Simulation summary

## interstitial H in amorphous In2O3, Fermi level at the conduction band minimum, against ½H2
DD-PBE0 results
remark: a learned potential made the glass; not checked against measurements
standard deviation of the defect formation energy across sites (q = +1): 0.24 eV
standard deviation of the formation energy over sites in charge state -1 (only hydride configurations counted for charge -1): 0.29 eV

## polar Pca2₁ phase of HfO2 with 6.25 cat.% Ni and compensating vacancies on 3.12% of O sites, stress-free, one quasi-random Hf30Ni2O62 cell, single domain, axis 1 the long one and 3 along the polarization as counted from fluorite
HSE06 results
remark: not checked against measurements
piezoelectric coefficient e33: -0.80 C/m²
piezoelectric coefficient e31: -1.20 C/m²
piezoelectric coefficient e32: -1.06 C/m²
piezoelectric coefficient e15: -0.14 C/m²
piezoelectric coefficient e24: 0.53 C/m²

## the reaction SiBrI3* → SiI3* + Br* on Si-terminated NbSi2(10-12)
rev-vdW-DF2 results
remark: this method missed its lab check; the path may rise further; it probably has a faster way to split; only an estimate, as no saddle converged; further bonds break past the saddle
energy barrier for the surface reaction from the adsorbed initial state: 0.19 eV
apparent activation energy relative to the gas-phase reactant: -0.70 eV

## amorphous phase of Al2SiO5, reaction Al-O + H2O → Al-OH + H-O of one molecule with one Al-O bond, at one 1.7 Å bond picked for a low transition state and for a low product, with the attacked Al bonded to 4 O, and the leaving O to 2 Al at an angle of 126° to the bond
PBE0-D3(BJ) on r2SCAN+rVV10 geometries results
remark: barely checked against measurements; a learned potential made the glass; other bonds change too; probably about 0.2 eV too low, to judge by coupled cluster on molecules; the search is unsure in glasses with a metal; includes the molecule's move from another atom, where it may react more easily; next to no barrier is left with zero-point energy; the attacked bond doesn't fully break
activation energy Ea from the lowest-energy pre-reaction state at the bond: 0.08 eV

## amorphous InGaZnO4 of low density (5.53 g/cm³), Zn atom (bonded to 5 O at 1.99 to 2.37 Å), defect-free, quenched sample 8
HSE06 on r2SCAN geometries results
remark: such values missed their lab check; a learned potential made the glass; the sign means little, as η is near 1
⁶⁷Zn quadrupole coupling constant (C_Q): -15.2 MHz

## Ni(111) with adsorbed C2H4
r2SCAN+rVV10//rev-vdW-DF2 results
remark: the same calculation in rev-vdW-DF2 missed its lab check on binding energies
Gibbs free energy change on adsorption (harmonic) at 200 °C and 10 Pa: -0.11 eV
Gibbs free energy change on adsorption (harmonic) at 300 °C and 10 Pa: 0.13 eV
Gibbs free energy change on adsorption (harmonic) at 400 °C and 10 Pa: 0.38 eV

## HfI4 adsorbed on diamond(100)-(2×1), with one H on each dimer atom, coverage 0.99 per nm², intact
HSE06-D3//r2SCAN+rVV10 results
remark: not checked against measurements
electronic adsorption energy ΔE_ads, exothermic negative: -0.76 eV

## Ti(NH)I2 adsorbed on N/Ti-terminated TiN(100)
optB88-vdW//rev-vdW-DF2 results
remark: the same calculation in rev-vdW-DF2 missed its lab check
energy of formation from Ti(s), HI(g), NH3(g) and H2(g): -5.48 eV

## TaSi2 thermal ALD with alternating TaI5 and SiH3Cl pulses, TaI5 first, on Si-terminated TaSi2(10-12), doses: 10 Pa for 2 s then 100 Pa for 10 s, with 5 s purges
a mean-field microkinetic model on optB88-vdW//rev-vdW-DF2 (worse than guessing on published processes) results
remark: this model missed its lab check; growth from the precursor alone may be false; saturation is unsure, as dense layers rebuild the surface; near this end, the outcome rests on a by-product's vapour pressure, which is very unsure
lowest deposition temperature within the ALD window, scanned from 50 to 400 °C: 225 °C

## gas-phase reaction Pb(NEtMe)4 → Pb(NHMe)(NEtMe)3 + C2H4
ωB97M-V//PBE0-D3(BJ) results
remark: not checked against measurements
enthalpy of activation, ΔH‡, at T = 298 K for one step: 256.2 kJ mol⁻¹
Gibbs activation energy of the one-step reaction at 298 K and 1 bar: 256 kJ mol⁻¹
Gibbs activation energy of the one-step reaction at 500 K and 1 bar: 256 kJ mol⁻¹
Gibbs activation energy of the one-step reaction at 700 K and 1 bar: 256 kJ mol⁻¹

## dissociative electron capture by gaseous Ni(C2H4)(CO) to form the Ni(CO)⁻ anion and neutral C2H4
r2SCAN-D4//ωB97X-D3(BJ) results
remark: not checked against measurements
0 K thermochemical threshold energy: 1.15 eV

## cubic BaPtSi (space group #198), r2SCAN structure
r2SCAN + Boltzmann transport with a constant relaxation time results
remark: this method missed its lab check on Hall coefficients for a constant mean free path
295 K ordinary Hall coeff. (low field, − for electrons, + for holes): 12.8 ×10⁻¹⁰ m³/C